Simulation summary

Within PBEsol on r²SCAN geometries, Ru impurity in VN (P-6m2) (Δμ_i ≤ 0 and vacancy E_f ≥ 0 as the only bounds on the rich limits, no limits from other compounds) (remark: the same calculation in r2SCAN missed its lab check; this route is in doubt) is found to have an equilibrium activation energy of diffusion by N vacancies, from its most stable site (V-rich) of 7.06 eV and an equilibrium activation energy of diffusion by N vacancies, from its most stable site (N-rich) of 15.33 eV.
Within PBEsol on r²SCAN geometries, Ag impurity in TaN (P-6m2) (Δμ_i ≤ 0 and vacancy E_f ≥ 0 as the only bounds on the rich limits, no limits from other compounds) (remark: the same calculation in r2SCAN missed its lab check; may not be converged with the cell's size; this route is in doubt) is found to have an equilibrium activation energy of diffusion by N vacancies, from its most stable site (Ta-rich) of 9.56 eV and an equilibrium activation energy of diffusion by N vacancies, from its most stable site (N-rich) of 17.57 eV.